compound	space group	system	theory	remark	density of states within about 0.2 eV of the Fermi level [states/eV per atom]
(112̄0)-oriented AlPt₂Ba₂ surface	R3̄m, No. 166	8.7 Å film	HISS	-	0.597
(112̄0)-oriented GaSc₄C₂Sb surface	P6̄m2, No. 187	6.6 Å film	PBEsol	-	0.281
Zr₄CN₃	P3̄m1, No. 164	-	r²SCAN+D3(BJ)-ATM	-	0.261
Ru₂Mo	P6₃/mmc, No. 194	-	rMS-RPBEl	-	0.916
(1 1 0)-oriented Rh₅Ru₄ surface	I4/mmm, No. 139	11.3 Å film	LDA	-	1.315
AgPd₂Sb	-	thin (110)-oriented layer, about 9 Å thick (on the ordered crystal's own axes), with Li for the outermost Ag	BLYP	doubtful	0.400
(112̄0)-oriented Zn₂AgBa surface	R3̄m, No. 166	4.5 Å film	optB88-vdW	-	0.741
(1 1 0)-oriented ordered Hf₀.₈Zr₀.₂C surface	I4/m, No. 87	15.5 Å film	HSE06	-	0.088